Calculated properties

Within EAM (force field), AlNi2PtCu4 (space group R-3m) is found to have a lowest optical phonon at the zone centre (negative if imaginary) of 83.77 cm⁻¹. Within r2SCAN+D3(BJ)-ATM, cadmium(II) chloride (CdCl2) (space group R-3m) (-1% biaxial strain parallel to (0001)) is found to have a lowest optical phonon at the zone centre (negative if imaginary) of 133.8 cm⁻¹, a mean electronic relative permittivity of 3.249, a long-wavelength refractive index (mean over directions) of 1.802 and a birefringence (extraordinary less ordinary index) of -0.149. In the lab, unstrained CdCl2 (R-3m) shows a refractive index of 1.85 (at 589 nm, middle principal value).